Relaxed structures from a DFT study of these cases:
- cleavage on the (10-11) plane of AlN (P63mc); wurtzite structure
- the (10-11) surface of AlN (P63mc); wurtzite structure, cut between atomic planes 0.39 Å apart, with Al outermost on both sides

They can include metastable forms, forms that only their symmetry keeps from distorting, and reference structures, such as a clean host or a free molecule. Many lattices were held, and may come from another functional. Learned potentials proposed many of the starting structures, and made any amorphous part.

A slab (16 Al and 16 N atoms), relaxed in r2SCAN with the first 8 atoms held:
32
Lattice="3.1049 0 0 1.5524 5.6555 0 0 0 31" pbc="T T F"
N 3.105 2.601 13.347
Al 1.552 2.509 14.415
Al 1.552 5.55 14.809
N 1.552 0.839 15.318
N 1.552 3.88 15.712
Al 3.105 3.788 16.781
Al 1.552 1.173 17.175
N 3.105 2.117 17.683
N 3.105 3.386 6.564
Al 1.552 4.037 7.262
Al 3.105 1.848 7.746
N 1.552 5.641 8.365
N 1.552 2.468 8.479
Al 3.105 5.639 9.518
Al 1.552 3 10.197
N 3.105 3.996 10.594
N 1.552 1.273 10.997
Al 3.105 1.198 12.05
Al 3.105 4.293 12.443
N 1.552 5.207 12.983
N 3.105 5.158 18.093
Al 1.552 5.065 19.142
Al 3.105 2.459 19.532
N 1.552 3.397 20.061
N 3.105 0.783 20.452
Al 1.552 0.686 21.496
Al 1.552 3.751 21.912
N 3.105 4.67 22.427
N 1.552 2.083 22.808
Al 3.105 1.885 23.836
Al 3.105 5.208 24.254
N 3.105 0.313 24.723

A slab (16 Al and 16 N atoms, net moment 1.3 μB), relaxed in r2SCAN with the first 8 atoms held:
32
Lattice="3.1049 0 0 1.5524 5.6555 0 0 0 31" pbc="T T F"
N 3.105 2.601 13.347
Al 1.552 2.509 14.415
Al 1.552 5.55 14.809
N 1.552 0.839 15.318
N 1.552 3.88 15.712
Al 3.105 3.788 16.781
Al 1.552 1.173 17.175
N 3.105 2.117 17.683
N 3.105 3.417 6.546
Al 1.552 4.059 7.267
Al 3.105 1.863 7.753
N 3.105 0.007 8.367
N 1.552 2.516 8.46
Al 3.105 5.642 9.531
Al 1.552 3.003 10.196
N 3.105 3.999 10.592
N 1.552 1.28 10.993
Al 3.105 1.2 12.053
Al 3.105 4.293 12.447
N 1.552 5.208 12.978
N 3.105 5.158 18.087
Al 1.552 5.064 19.145
Al 3.105 2.457 19.535
N 1.552 3.395 20.054
N 3.105 0.784 20.449
Al 1.552 0.683 21.502
Al 1.552 3.744 21.909
N 3.105 4.663 22.409
N 1.552 2.08 22.808
Al 3.105 1.881 23.843
Al 3.105 5.18 24.243
N 3.105 0.292 24.694

A slab (16 Al and 16 N atoms), relaxed in r2SCAN with the first 8 atoms held:
32
Lattice="3.1049 0 0 1.5524 5.6555 0 0 0 31" pbc="T T F"
Al 3.105 4.272 13.347
N 1.552 5.216 13.855
N 3.105 2.601 14.249
Al 1.552 2.509 15.318
Al 1.552 5.55 15.712
N 1.552 0.839 16.221
N 1.552 3.88 16.615
Al 3.105 3.788 17.683
Al 1.56 0.464 6.532
N 3.112 1.311 6.77
N 3.112 4.455 7.2
Al 1.559 4.29 8.176
Al 3.111 1.725 8.609
N 1.559 2.643 9.131
N 3.111 0.033 9.531
Al 3.11 5.599 10.571
Al 1.557 2.992 10.974
N 3.109 3.928 11.504
N 1.555 1.318 11.89
Al 3.107 1.231 12.931
Al 1.55 1.179 18.051
N 3.102 2.104 18.595
N 3.1 5.182 18.988
Al 1.547 5.101 20.028
Al 3.098 2.418 20.436
N 1.546 3.393 20.865
N 3.097 0.76 21.457
Al 1.544 0.716 22.588
Al 1.543 3.894 22.617
N 3.095 4.602 23.339
N 1.542 2.252 23.722
Al 3.095 2.987 24.441

A slab (16 Al and 16 N atoms, net moment 1.2 μB), relaxed in r2SCAN with the first 8 atoms held:
32
Lattice="3.1049 0 0 1.5524 5.6555 0 0 0 31" pbc="T T F"
Al 3.105 4.272 13.347
N 1.552 5.216 13.855
N 3.105 2.601 14.249
Al 1.552 2.509 15.318
Al 1.552 5.55 15.712
N 1.552 0.839 16.221
N 1.552 3.88 16.615
Al 3.105 3.788 17.683
Al 1.563 0.483 6.527
N 3.116 1.329 6.764
N 3.115 4.474 7.203
Al 1.563 4.296 8.182
Al 3.114 1.73 8.61
N 1.562 2.649 9.129
N 3.113 0.039 9.528
Al 3.113 5.603 10.572
Al 1.558 2.994 10.976
N 3.111 3.932 11.5
N 1.556 1.32 11.889
Al 3.109 1.231 12.936
Al 1.548 1.179 18.054
N 3.101 2.104 18.592
N 3.098 5.181 18.985
Al 1.546 5.098 20.029
Al 3.096 2.415 20.437
N 1.543 3.39 20.863
N 3.094 0.757 21.452
Al 1.541 0.71 22.587
Al 1.54 3.883 22.619
N 3.092 4.596 23.334
N 1.539 2.243 23.716
Al 3.092 2.974 24.443

A slab (32 Al and 32 N atoms), relaxed in r2SCAN with the first 16 atoms held:
64
Lattice="3.1049 0 0 0 11.311 0 0 0 31" pbc="T T F"
Al 0 4.272 13.347
Al 1.552 9.927 13.347
N 1.552 5.216 13.855
N 0 10.871 13.855
N 0 2.601 14.249
N 1.552 8.257 14.249
Al 1.552 2.509 15.318
Al 0 8.165 15.318
Al 1.552 5.55 15.712
Al 0 11.205 15.712
N 1.552 0.839 16.221
N 0 6.494 16.221
N 1.552 3.88 16.615
N 0 9.535 16.615
Al 0 3.788 17.683
Al 1.552 9.443 17.683
Al 1.552 0.472 6.533
Al 0 6.127 6.533
N 0 1.318 6.773
N 1.552 6.974 6.773
N 0 4.463 7.203
N 1.552 10.119 7.203
Al 1.552 4.296 8.178
Al 0 9.951 8.178
Al 0 1.732 8.612
Al 1.552 7.388 8.612
N 1.552 2.65 9.133
N 0 8.305 9.133
N 0 0.04 9.532
N 1.552 5.695 9.532
Al 0 5.603 10.572
Al 1.552 11.259 10.572
Al 1.552 2.996 10.976
Al 0 8.651 10.976
N 0 3.932 11.504
N 1.552 9.587 11.504
N 1.552 1.321 11.891
N 0 6.977 11.891
Al 0 1.231 12.931
Al 1.552 6.887 12.931
Al 1.552 1.179 18.051
Al 0 6.834 18.051
N 0 2.103 18.595
N 1.552 7.759 18.595
N 0 5.182 18.987
N 1.552 10.837 18.987
Al 1.552 5.099 20.027
Al 0 10.754 20.027
Al 0 2.415 20.436
Al 1.552 8.071 20.436
N 1.552 3.39 20.864
N 0 9.046 20.864
N 0 0.757 21.456
N 1.552 6.412 21.456
Al 1.552 0.714 22.587
Al 1.552 3.89 22.616
Al 0 6.369 22.587
Al 0 9.546 22.616
N 0 4.599 23.337
N 1.552 10.254 23.337
N 1.552 2.249 23.722
N 0 7.904 23.722
Al 0 2.984 24.439
Al 1.552 8.64 24.439

A slab (32 Al and 32 N atoms, net moment 2.5 μB), relaxed in r2SCAN with the first 16 atoms held:
64
Lattice="3.1049 0 0 0 11.311 0 0 0 31" pbc="T T F"
Al 0 4.272 13.347
Al 1.552 9.927 13.347
N 1.552 5.216 13.855
N 0 10.871 13.855
N 0 2.601 14.249
N 1.552 8.257 14.249
Al 1.552 2.509 15.318
Al 0 8.165 15.318
Al 1.552 5.55 15.712
Al 0 11.205 15.712
N 1.552 0.839 16.221
N 0 6.494 16.221
N 1.552 3.88 16.615
N 0 9.535 16.615
Al 0 3.788 17.683
Al 1.552 9.443 17.683
Al 1.552 0.487 6.527
Al 0 6.142 6.527
N 0 1.333 6.765
N 1.552 6.988 6.765
N 0 4.478 7.204
N 1.552 10.134 7.204
Al 1.552 4.299 8.183
Al 0 9.954 8.183
Al 0 1.734 8.611
Al 1.552 7.389 8.611
N 1.552 2.653 9.13
N 0 8.308 9.13
N 0 0.042 9.528
N 1.552 5.698 9.528
Al 0 5.605 10.573
Al 1.552 11.26 10.573
Al 1.552 2.995 10.977
Al 0 8.651 10.977
N 0 3.934 11.5
N 1.552 9.589 11.5
N 1.552 1.322 11.889
N 0 6.977 11.889
Al 0 1.231 12.936
Al 1.552 6.887 12.936
Al 1.552 1.178 18.054
Al 0 6.833 18.054
N 0 2.103 18.592
N 1.552 7.759 18.592
N 0 5.181 18.985
N 1.552 10.836 18.985
Al 1.552 5.096 20.029
Al 0 10.752 20.029
Al 0 2.413 20.436
Al 1.552 8.068 20.436
N 1.552 3.388 20.861
N 0 9.043 20.861
N 0 0.755 21.451
N 1.552 6.41 21.451
Al 1.552 0.708 22.586
Al 1.552 3.881 22.618
Al 0 6.363 22.586
Al 0 9.536 22.618
N 0 4.593 23.332
N 1.552 10.249 23.332
N 1.552 2.241 23.715
N 0 7.896 23.715
Al 0 2.972 24.441
Al 1.552 8.627 24.441

A slab (32 Al and 32 N atoms), relaxed in r2SCAN with the first 16 atoms held:
64
Lattice="3.1049 0 0 0 11.311 0 0 0 32.5" pbc="T T F"
Al 1.552 2.509 14.415
Al 3.104 8.165 14.415
Al 1.552 5.55 14.809
Al 3.104 11.205 14.809
N 1.552 0.839 15.318
N 3.104 6.494 15.318
N 1.552 3.88 15.712
N 3.104 9.535 15.712
Al 3.104 3.788 16.781
Al 1.552 9.443 16.781
Al 1.552 1.173 17.175
Al 3.104 6.828 17.175
N 3.104 2.117 17.683
N 1.552 7.773 17.683
N 3.104 5.158 18.078
N 1.552 10.813 18.078
N 1.552 9.109 6.575
Al 3.104 9.725 7.289
Al 1.552 7.554 7.777
Al 3.104 1.695 7.979
N 1.552 2.498 8.216
N 3.104 8.197 8.487
N 3.104 11.221 8.489
N 1.552 5.888 8.59
Al 3.104 5.665 9.572
Al 1.552 11.204 9.625
Al 1.552 3.037 10.002
Al 3.104 8.618 10.249
N 3.104 3.964 10.533
N 1.552 9.607 10.65
N 1.552 1.305 10.929
N 3.104 6.934 11.071
Al 3.104 1.23 12.012
Al 1.552 6.845 12.087
Al 3.104 4.266 12.404
Al 1.552 9.944 12.481
N 1.552 5.179 12.977
N 3.104 10.883 12.971
N 3.104 2.591 13.335
N 1.552 8.257 13.373
Al 1.552 5.061 19.122
Al 3.104 10.734 19.157
Al 3.104 2.44 19.526
Al 1.552 8.139 19.519
N 1.552 3.382 20.023
N 3.104 9.059 20.084
N 1.552 6.465 20.406
N 3.104 0.785 20.486
Al 3.104 6.364 21.422
Al 1.552 0.714 21.564
Al 1.552 3.706 21.858
Al 3.104 9.395 21.946
N 3.104 4.689 22.277
N 1.552 10.304 22.464
N 3.104 7.673 22.849
N 1.552 2.113 22.872
Al 1.552 7.537 23.907
Al 3.104 2.011 24.002
Al 3.104 5.126 24.04
Al 1.552 10.942 24.254
N 3.104 0.337 24.744
N 1.552 5.864 24.741
N 3.104 3.551 25.159
Al 1.552 4.252 25.878

A slab (32 Al and 32 N atoms, net moment 2.6 μB), relaxed in r2SCAN with the first 16 atoms held:
64
Lattice="3.1049 0 0 0 11.311 0 0 0 32.5" pbc="T T F"
Al 1.552 2.509 14.415
Al 3.104 8.165 14.415
Al 1.552 5.55 14.809
Al 3.104 11.205 14.809
N 1.552 0.839 15.318
N 3.104 6.494 15.318
N 1.552 3.88 15.712
N 3.104 9.535 15.712
Al 3.104 3.788 16.781
Al 1.552 9.443 16.781
Al 1.552 1.173 17.175
Al 3.104 6.828 17.175
N 3.104 2.117 17.683
N 1.552 7.773 17.683
N 3.104 5.158 18.078
N 1.552 10.813 18.078
N 1.552 9.131 6.551
Al 3.104 9.743 7.297
Al 1.552 7.554 7.796
Al 3.104 1.715 7.981
N 1.552 2.516 8.217
N 3.104 8.253 8.466
N 3.104 11.24 8.482
N 1.552 5.892 8.601
Al 3.104 5.652 9.582
Al 1.552 11.213 9.625
Al 1.552 3.034 10.009
Al 3.104 8.624 10.241
N 3.104 3.962 10.536
N 1.552 9.612 10.646
N 1.552 1.307 10.93
N 3.104 6.939 11.058
Al 3.104 1.23 12.015
Al 1.552 6.847 12.083
Al 3.104 4.266 12.41
Al 1.552 9.945 12.48
N 1.552 5.183 12.973
N 3.104 10.884 12.969
N 3.104 2.592 13.334
N 1.552 8.257 13.367
Al 1.552 5.061 19.126
Al 3.104 10.733 19.16
Al 3.104 2.439 19.529
Al 1.552 8.137 19.522
N 1.552 3.382 20.022
N 3.104 9.058 20.079
N 1.552 6.465 20.407
N 3.104 0.785 20.482
Al 3.104 6.365 21.429
Al 1.552 0.71 21.564
Al 1.552 3.703 21.86
Al 3.104 9.389 21.943
N 3.104 4.686 22.274
N 1.552 10.302 22.45
N 3.104 7.671 22.849
N 1.552 2.108 22.87
Al 1.552 7.542 23.912
Al 3.104 1.999 24.002
Al 3.104 5.123 24.04
Al 1.552 10.919 24.247
N 3.104 0.317 24.734
N 1.552 5.859 24.737
N 3.104 3.542 25.151
Al 1.552 4.24 25.87
